DFT results

PbDy₃C [Pm3̄m] | r2SCAN | bulk modulus B_0 86 GPa